First-principles data

crystal  space group  case  theory  volume [Å³/atom]
Zn2NaKF6  #225  at a pressure of 9 GPa  PET-OMAD-S (machine-learned potential)  11.9
Mo4S4SeTe3  #8  (100) in-plane biaxial strain of -0.8%  SevenNet-l3i5+D3(BJ) (machine-learned potential)  19.8